Calculated properties

[r2SCAN ΔSCF on r2SCAN+rVV10 geometries] clean (010) surface of β-Ga2O3, surface Ga atom (bonded to 5 O; 1.7 Å below the adsorbate-free surface's top heavy atom) beside reacted SiCl4 (split into Cl2Si (on O) and 2 × Cl (on Ga)), at a coverage of 0.73/nm² (remark: its lab check passed, but had no case like this; the surface is metastable, as it has a lower form; other products may be lower): XPS chemical shift of Ga 2p3/2 from the substrate component = 0.85 eV, initial-state contribution to the Ga 2p3/2 core-level shift relative to the substrate peak = 0.89 eV, final-state term of ΔE_B(Ga 2p3/2) relative to the substrate peak = -0.04 eV
[PBEsol ΔSCF on r2SCAN+rVV10 geometries] clean GaN(10-10) surface, surface Ga atom (bonded to 3 N, and to F of the adsorbate; 0.1 Å below the adsorbate-free surface's top heavy atom; Ga-N 1.83 to 1.93 Å, Ga-adsorbate F 1.98 Å) beside intact adsorbed WF6, at a coverage of 1.01/nm² (remark: its lab check passed, but had no case like this; partly dissociated, with a bond stretched by over 18%): XPS chemical shift of Ga 2p3/2 from the substrate component = 0.47 eV